Simulation summary

Co₄Al₃Ge (P4/mmm, no. 123) | PET-OMat-S (machine-learned potential) | bulk modulus 168 GPa